First-principles data

1. rhombohedral Bi2Te3 (R-3m): rVV10 lowest zone-centre optic mode frequency (negative when imaginary) 38.02 cm⁻¹
2. Ni1 Pt5 Si3 (Amm2): MS-B86bl (remark: doubtful: it includes the strain energy of another functional's geometry) ΔE$_f$ -0.6 eV/atom
3. Ga2AlBSb4 (P3m1), +2% biaxial strain in the (0001) plane: HSE near-Fermi-level density of states (DOS, window half-width ≈ 0.2 eV) 0.028 states/eV per atom, strain energy 8.532 meV per atom, half-trace of the in-plane stress tensor (compression negative) 2.533 GPa
4. GaAl2P2Sb (Imm2), on the lattice of GaAl2P2As: r²SCAN average distance from each atom to its closest neighbor 2.365 Å, mean bond length between the Sb site and its 4 nearest neighbours 2.531 Å